First-principles data

Crystal & Functional & Remark & Result \\
\hline
amorphous In-Ga-O (In:Ga = 1:5) & TASK & a learned potential made the glass; not checked against measurements & mean electron effective mass, m$_e$* 0.328 m_e \\
amorphous In-Sn-O (In:Sn = 5:1) & TASK & a learned potential made the glass; not checked against measurements & mean electron effective mass, m$_e$* 0.233 m_e \\
amorphous In-Si-O (In:Si = 5:1) & r2SCAN & a learned potential made the glass; not checked against measurements & mean electron effective mass, m$_e$* 0.248 m_e; electronic dielectric constant ε$_∞$ 4.03; density 6.14 g/cm³ \\
amorphous In-Hf-O (In:Hf = 5:1) & HSE06 & a learned potential made the glass; not checked against measurements & mean electron effective mass, m$_e$* 0.264 m_e \\
amorphous In-Ga-Zn oxide (In:Ga:Zn = 5:1:3) & HSE06 & a learned potential made the glass; not checked against measurements & mean electron effective mass, m$_e$* 0.233 m_e \\
1:1:1 amorphous In-Ga-Sn oxide (In:Ga:Sn atomic ratio) & r2SCAN & a learned potential made the glass; not checked against measurements & mean electron effective mass, m$_e$* 0.230 m_e; electronic dielectric constant ε$_∞$ 4.10; density 6.24 g/cm³ \\
amorphous InGaZnO4 (cooled at 270 K/ps) & HSE06 & a learned potential made the glass; not checked against measurements & mean electron effective mass, m$_e$* 0.267 m_e \\
amorphous Ga-Zn-O (Ga:Zn = 1:2) & TASK & a learned potential made the glass; not checked against measurements & mean electron effective mass, m$_e$* 0.324 m_e \\
amorphous In-Nb oxide (In:Nb = 5:1) & HSE06 & a learned potential made the glass; not checked against measurements & mean electron effective mass, m$_e$* 0.323 m_e \\
amorphous In-Ga-Zn oxide (In:Ga:Zn = 3:1:1) & r2SCAN & a learned potential made the glass; not checked against measurements & mean electron effective mass, m$_e$* 0.213 m_e \\
4:1:1 amorphous In-Sn-Zn oxide (In:Sn:Zn atomic ratio) & HSE06 & a learned potential made the glass; not checked against measurements & mean electron effective mass, m$_e$* 0.218 m_e \\
amorphous In-Ga-Sn-Zn oxide (In:Ga:Sn:Zn = 2:1:1:2) & r2SCAN & a learned potential made the glass; not checked against measurements & mean electron effective mass, m$_e$* 0.214 m_e; electronic dielectric constant ε$_∞$ 4.30; density 6.36 g/cm³ \\
amorphous In2O3 & TASK & a learned potential made the glass; not checked against measurements & mean electron effective mass, m$_e$* 0.239 m_e \\
amorphous In-Ga-Zn oxide (In:Ga:Zn = 1:1:2) & r2SCAN & a learned potential made the glass; not checked against measurements & mean electron effective mass, m$_e$* 0.238 m_e \\
amorphous In-W-O (In:W = 14:1) & TASK & a learned potential made the glass; not checked against measurements & mean electron effective mass, m$_e$* 0.277 m_e \\
amorphous In-Sb oxide (In:Sb = 5:1) & r2SCAN & a learned potential made the glass; not checked against measurements & mean electron effective mass, m$_e$* 0.202 m_e; electronic dielectric constant ε$_∞$ 4.42; density 6.74 g/cm³ \\
1:1:4 amorphous In-Ga-Zn oxide (In:Ga:Zn atomic ratio) & HSE06 & a learned potential made the glass; not checked against measurements & mean electron effective mass, m$_e$* 0.258 m_e \\
amorphous In-W-O (In:W = 5:1) & HSE06 & a learned potential made the glass; not checked against measurements & mean electron effective mass, m$_e$* 0.353 m_e \\
amorphous SnO2 & r2SCAN & a learned potential made the glass; not checked against measurements & mean electron effective mass, m$_e$* 0.231 m_e; electronic dielectric constant ε$_∞$ 4.26; density 6.41 g/cm³ \\